At the DFT-r2SCAN level, the (221) surface of HfCrB4 in Cmmm shows a workfunction of 4.46 eV.
At the DFT-r2SCAN level, the Heusler InPd2Zr (110) surface shows a workfunction of 4.03 eV.